Calculated properties

Ni(CO)2 adsorbed on Ni/Si-terminated NiSi(010) (axes b < a < c) was studied in rev-vdW-DF2, where its d$_{min}$(Ni–Si), adsorbate Ni to surface Si equals 2.27 Å, its minimum Ni(ads)-Ni(surf) bond distance equals 2.44 Å, its d$_{min}$(C–Ni), adsorbate C to surface Ni equals 1.86 Å, its longest Ni-C bond length in the adsorbate equals 2.01 Å and its longest C-O bond length in the adsorbate equals 1.17 Å.